Calculated properties

At the DFT-PBEsol level, the (010) surface plane of Nb-W-Mo compound Nb2WMo3 in Cmm2, no. 35 (film thickness 6.8 Å) shows a surface energy σ of 3.0 J/m^2.
At the PET-MAD-S 1.6 (machine-learned potential) level, a neutral Sb vacancy (site 2 of 3) in Cu8Sb3As in P4mm, no. 99 (24-site supercell, all Δμ = 0 relative to the elemental phases) shows a formation enthalpy of 1.5 eV.
According to DFT-PBEsol, the (100) surface plane of NbS2 (niobium sulfide) in P4_2/mnm, no. 136 (film thickness 9.0 Å) has a density of states within about 0.2 eV of the Fermi energy of 0.887 states/eV per atom.
At the DFT-r2SCAN level, ferroelectric LiNbO3(11-20) surface in R3c, no. 161 (film thickness 10.3 Å) shows a surface energy σ of 1.2 J/m^2.